First-principles data

crystal, method, mass density [g cm⁻³], signed distance to the hull of all other phases (positive above) [meV per atom], cohesive energy [eV/atom], DOS at EF [per eV per atom]
MgZn2-type LuRe₂, r²SCAN, 16.90, -198, 6.69, 0.67